Calculated properties

WO3 (tungsten trioxide) in P21/c, monoclinic, N_i by HSE06 (remark: this charge state isn't settled) -> distance from the N atom to its nearest neighbour, O (charge +5) 1.22 Å
rhombohedral perovskite lanthanum aluminate, N_i by HSE06 -> distance from the N atom to its nearest neighbour, O (charge +3) 1.38 Å, distance from the N atom to its nearest neighbour, O (charge +2) 1.33 Å, distance from the N atom to its nearest neighbour, O (charge 0) 1.31 Å, distance from the N atom to its nearest neighbour, O (charge -1) 1.41 Å